DFT results

We ran PBEsol on Y2Ni2In [Cmmm] and found that its volume is 19.7 Å³/atom.